r2SCAN gives TaNbCo8Al2 (space group #156) a lattice constant a of 4.735 Å and a lattice constant c of 7.688 Å.